Simulation summary

formula & symmetry & case & functional & remark & result \\
\hline
tetragonal RhNiCu2 & I-4m2 & - & DFT-r2SCAN & without LO-TO splitting & highest-frequency Γ mode without LO–TO splitting 262 cm^-1 \\
tetragonal SrInBi2 & P4/mmm & neutral Sr_i center, 32-atom host supercell, chemical potentials taken from the elemental phases & DFT-HSE06 & doubtful: it includes the strain energy of another functional's geometry & E_form -0.81 eV \\
Rb2WClI4Br & I4mm & - & DFT-r2SCAN & - & volume per atom 38.0 Å^3/atom \\
orthorhombic Co4Al3Ge & Pmmm & neutral Va_Co center (next to 6 Al, 6 Co and 2 Ge), 32-atom host supercell, chemical potentials taken from the elemental phases & DFT-HSE06 & doubtful: it includes the strain energy of another functional's geometry & E_form 1.08 eV \\
tetragonal K2NaSbO4 & I-4 & - & DFT-PBEsol & - & theoretical widest band gap in the vicinity of the Fermi level 2.722 eV; theoretical energy gap between occupied and unoccupied states 2.722 eV \\
Ti2Pt & - & (100)-oriented film, approximately 8 Å thick & DFT-HSE06 & - & theoretical bandgap 0.00 eV \\
(100) tetragonal Ba2O surface & P4/nmm & film thickness 12.6 Å & AM05 & doubtful: it includes the strain energy of another functional's geometry & surface energy γ 0.38 J/m2 \\
(001) orthorhombic LaPdIn2 surface & Cmcm & film thickness 7.5 Å & DFT-r2SCAN & - & average nearest-neighbor distance 2.869 Å; extent of the slab's atomic coordinates along the surface normal 6.356 Å; closest atom–atom distance 2.790 Å \\
C49 ZrSi2 & - & Fe_Si center (next to 2 Si and 6 Zr), 1 out of 36 & DFT-PBEsol & - & energy of substitution 1.32 eV \\
tetragonal TaNb14Rh & P4/mmm & neutral Va_Nb center (site 4 of 5), 32-atom host supercell, chemical potentials taken from the elemental phases & DFT-HSE06 & doubtful: it includes the strain energy of another functional's geometry & E_form 2.28 eV \\
trigonal CsAgZrF6 & P312 & neutral O_i center, 27 atoms per supercell & DFT-PBEsol & - & theoretical widest band gap in the vicinity of the Fermi level 2.824 eV; theoretical energy gap between occupied and unoccupied states 0.000 eV \\
(100) tetragonal Co3Ag2Cu2 surface & I4mm & film thickness 5.3 Å & DFT-r2SCAN & - & total magnetic moment per atom 0.81 μ_B/atom \\